Calculated properties

crystal  case  functional  remark  bare-substrate work function [eV]
bare Mo(110)  ordered monolayer of the carboxylic acid C13H10O2 (R-COOH → RCOO* + ½ H2, R = biphenyl-4-yl), 3.58 molecules per nm², 1 per cell  optB88-vdW on rev-vdW-DF2 geometries  not checked against measurements; noisy by about 0.05 eV  4.85
pristine (111) facet of Cu  ordered monolayer of the carboxylic acid C13H26O2 (R-COOH → RCOO* + ½ H2, R = dodecyl), 5.21 molecules per square nanometre, with 2 in the computational cell  optB88-vdW on rev-vdW-DF2 geometries  not checked against measurements; noisy by about 0.05 eV  5.09
bare Co(0001)  ordered monolayer of the sulfonic acid C4H10O3S (R-SO3H → RSO3* + ½ H2, R = butyl), 4.76 molecules per nm², 1 per cell  optB88-vdW on rev-vdW-DF2 geometries  not checked against measurements; noisy by about 0.05 eV  5.23
bare W(110)  ordered monolayer of the carboxylic acid C19H38O2 (R-COOH → RCOO* + ½ H2, R = octadecyl), 3.54 molecules per nm², 1 per cell  BEEF-vdW on rev-vdW-DF2 geometries  not checked against measurements  5.06
pristine (111) facet of Au  ordered monolayer of the thiol C11H24S (R-SH → RS* + ½ H2, R = undecyl), 5.49 molecules per square nanometre, with 2 in the computational cell  r²SCAN+rVV10 on rev-vdW-DF2 geometries  not checked against measurements; without the herringbone reconstruction  5.28
pristine (111) facet of Ir  ordered monolayer of the carboxylic acid C19H38O2 (R-COOH → RCOO* + ½ H2, R = octadecyl), 5.24 molecules per square nanometre, with 1 in the computational cell  rev-vdW-DF2  not checked against measurements  5.79
bare (100) surface of TiN  ordered monolayer of the alkyne C10H18 (R-C≡CH → RCC* + ½ H2, R = octyl), 4.48 molecules per square nanometre, with 2 in the computational cell  optB88-vdW on rev-vdW-DF2 geometries  not checked against measurements; noisy by about 0.05 eV  3.18